First-principles data

When 1L-NbOBr₂ in the NbOI₂-type phase (in a form with no polar shift, on the polar form's lattice) is calculated with r²SCAN+rVV10 (remark: not checked against measurements), the energy relative to the polar form is 29.09 meV per 8-atom cell.
When an NbOI2-type monolayer of NbOI2 (at +2% biaxial strain, in a form with the cell's two metals shifted opposite ways, on the polar form's lattice) is calculated with DFT-r2SCAN (remark: not checked against measurements), the energy relative to the polar form is 11.93 meV per 8-atom cell.
We ran DFT-PBEsol on 1L-NbOCl₂ in the NbOI₂-type phase (in a form with the cell's two metals shifted opposite ways, on the polar form's lattice) (remark: not checked against measurements) and found that its energy relative to the polar form is 8.91 meV per 8-atom cell.